DFT results

| Formula | Case | Theory | Result |
|---|---|---|---|
| Ti₄FeNi | (110) thin film, t ≈ 8 Å, outermost Fe atoms replaced with Cr | DFT (PBEsol) | D(E) averaged from about 0.2 eV below to about 0.2 eV above E_F 1.211 states/eV per atom |
| Fe₇Ni₃ | (100) thin film, slab thickness ca. 13 Å, Miller indices {110} in the underlying cubic lattice, Ru substitution at the outermost Fe positions | HSE06 hybrid DFT | net magnetic moment μ 2.21 μB per atom |